Crystal & Space group & Case & Method & Remark & Overall reaction energy per atom removed [eV] \\
\hline
alpha-AlF$_{3}$ (01$\bar{1}$2), 6-fold coordinated site & - & reaction Al* + 3 F* + 3 NH3(g) → Al vacancy + Al(NH2)3(g) + 3 HF(g) at a top Al atom (originally bonded to 6 F), 1.92 nm² cell & ωB97M-V//r2SCAN+rVV10 & r2SCAN+rVV10 missed its lab check on which materials etch & 8.46 \\
MnCl$_{2}$ (10$\bar{1}$4) & - & reaction Mn* + 2 Cl* + H2O(g) → Mn vacancy + MnCl(OH)(g) + HCl(g) at a top Mn atom (originally bonded to 5 Cl), 1.58 nm² cell & ωB97M-V//r2SCAN+rVV10 & r2SCAN+rVV10 missed its lab check on which materials etch & 3.99 \\
ScF3(100) at its sixfold site & - & reaction Sc* + 3 F* + 2 SiBr4(g) → Sc vacancy + ScFBr2(g) + 2 SiFBr3(g) at a top Sc atom (originally bonded to 6 F), 1.62 nm² cell & RPBE//r2SCAN+rVV10 & r2SCAN+rVV10 missed its lab check on which materials etch; includes a rearrangement of the surface; the vacancy's form may be peculiar to r2SCAN+rVV10 & 3.54 \\
CoCl$_{2}$ (10$\bar{1}$4) & - & reaction Co* + 2 Cl* + H2O(g) → Co vacancy + CoCl(OH)(g) + HCl(g) at a top Co atom (originally bonded to 5 Cl), 1.49 nm² cell & rev-vdW-DF2//r2SCAN+rVV10 & r2SCAN+rVV10 missed its lab check on which materials etch & 2.85 \\
PdCl$_{2}$(s) & Pnnm & etch reaction PdCl2(s) + N2H4(g) → PdCl2(N2H4)(g) & r2SCAN+rVV10 & - & 0.89 \\
ZrO$_{2}$(s) & P21/c & etch reaction ZrO2(s) + 4 CH3COOH(g) → Zr(CH3COO)4(g) + 2 H2O(g) & rev-vdW-DF2//r2SCAN+rVV10 & only r2SCAN+rVV10 has a lab check's verdict & 0.27 \\
SnF$_{4}$ (001) & - & reaction Sn* + 4 F* + 4 HBr(g) → Sn vacancy + SnBr4(g) + 4 HF(g) at a top Sn atom (originally bonded to 6 F), 1.65 nm² cell & RPBE//r2SCAN+rVV10 & r2SCAN+rVV10 missed its lab check on which materials etch & -0.59 \\
CdF$_{2}$ (111) & - & reaction Cd* + 2 F* + 2 SiH4(g) → Cd vacancy + CdH2(g) + 2 SiH3F(g) at a top Cd atom (originally bonded to 7 F), 1.50 nm² cell & HSE06-D3(BJ)//r2SCAN+rVV10 & r2SCAN+rVV10 missed its lab check on which materials etch & 2.36 \\